We ran PW6B95-D3(BJ)//ωB97X-D3(BJ) on RuF₅ + HN(CH₃)₂ → Ru(N(CH₃)₂)F₄ + HF (protonolysis, gas phase) (remark: the same calculation in ωB97M-V missed its lab check on activation energies) and found that its Δ‡H at 298 K (quartet path, vs. separated reactants) is -105.2 kJ/mol.
When Ga(CH₃)₃ + CH₃C(O)OH → Ga(CH₃C(O)O)(CH₃)₂ + CH₄ (protonolysis, gas phase) is calculated with CCSD(T)//ωB97X-D3(BJ) (remark: the same calculation in ωB97M-V missed its lab check on activation energies; its basis overbinds saddles with such heavy atoms, so the barrier is probably too low), the 298 K activation enthalpy for the singlet channel measured from the separated-reactant asymptote is -30.5 kJ/mol.
When the protonolysis reaction SnCl₃F(g) + HF(g) → SnCl₂F₂(g) + HCl(g) is calculated with CCSD(T)//ωB97X-D3(BJ) (remark: the same calculation in ωB97M-V missed its lab check on activation energies; its basis overbinds saddles with such heavy atoms, so the barrier is probably too low), the 298 K activation enthalpy for the singlet channel measured from the separated-reactant asymptote is 59.8 kJ/mol.
We ran r2SCAN-D4//ωB97X-D3(BJ) on the protonolysis reaction HfF₄(g) + HBr(g) → HfBrF₃(g) + HF(g) (remark: the same calculation in ωB97M-V missed its lab check on activation energies; the saddle lies below the separated products) and found that its 298 K activation enthalpy for the singlet channel measured from the separated-reactant asymptote is -0.3 kJ/mol.
We ran PBE0-D3(BJ)//ωB97X-D3(BJ) on the silylation channel of the gas-phase RuCl₄ + SiHCl₃ reaction leading to Ru(SiCl₃)Cl₃ + HCl (remark: not checked against measurements; a ground state's spin is unsure) and found that its 298 K activation enthalpy for the singlet channel measured from the separated-reactant asymptote is 88.4 kJ/mol.
We ran r2SCAN-D4//ωB97X-D3(BJ) on the silylation channel of the gas-phase BBr₃ + SiHCl₃ reaction leading to BBr₂SiCl₃ + HBr (remark: not checked against measurements) and found that its 298 K activation enthalpy for the singlet channel measured from the separated-reactant asymptote is 137.8 kJ/mol.
When the ligand-exchange channel of the gas-phase MoI₄ + SiH₃N(CH₃)₂ reaction leading to Mo(N(CH₃)₂)I3 + SiH₃I is calculated with PBE0-D3(BJ)//ωB97X-D3(BJ) (remark: not checked against measurements), the activation enthalpy ΔH‡ at 298 K for the triplet pathway from isolated reactants is 15.4 kJ/mol.
When the protonolysis reaction RhClF₅(g) + HCl(g) → RhCl₂F₄(g) + HF(g) is calculated with r2SCAN-D4//ωB97X-D3(BJ) (remark: the same calculation in ωB97M-V missed its lab check on activation energies), the Δ‡H at 298 K (quartet path, vs. separated reactants) is 22.2 kJ/mol.